Calculated properties

With RPBE//rev-vdW-DF2, we obtain for atomic H adsorbed on Ir(211) precovered with 1.8 CH2CHCH2 per nm² (1.09 nm² cell) (remark: the same calculation in rev-vdW-DF2 missed its lab check on clean surfaces) a formation energy relative to H₂(g) of -0.60 eV and a ΔE_ads relative to the clean surface (positive = weaker adsorption) of 0.05 eV.